{"formula": "CaS₃", "sg": "Aea2, No. 41", "case": "-1.5% biaxial strain in the (001) plane", "xc": "r2SCAN meta-GGA", "energy difference ΔE with respect to the unstrained lattice [meV/atom]": 2.187, "average in-plane stress (tensile positive) [GPa]": -1.035}
{"formula": "AlGa₂Tl₂As₅", "sg": "I-4m2, No. 119", "xc": "r2SCAN meta-GGA", "remark": "without LO-TO splitting", "highest Γ-point phonon frequency [cm^-1]": 355}
{"formula": "Ag₂RhMg₃", "sg": "P4/mmm, No. 123", "xc": "PET-OMAD-S (machine-learned potential)", "ΔHf [eV atom⁻¹]": -0.32}
{"formula": "Ti3MoGe2", "sg": "P4/mmm", "xc": "DFT-LDA", "N(E) within ~0.2 eV of EF [states/eV per atom]": 0.786}
{"formula": "Al₄AgNi₂Ru", "sg": "P4/mmm, No. 123", "xc": "DFT (PBEsol)", "volume [Å^3/atom]": 13.1}
{"formula": "LaMn2AlGaC", "sg": "P4mm", "xc": "MS-PBEl", "ΔHf [eV atom⁻¹]": -0.30}
{"formula": "D022 Al₃Ti", "xc": "DFT (PBEsol)", "N(E) within ~0.2 eV of EF [states/eV per atom]": 0.434, "mean carrier speed at the Fermi energy [10⁵ m/s]": 4.646}
{"formula": "YZnSn2", "sg": "P4/nmm", "case": "-1% biaxial strain in the (001) plane", "xc": "DFT (PBEsol)", "remark": "without LO-TO splitting", "highest Γ-point phonon frequency [cm^-1]": 192}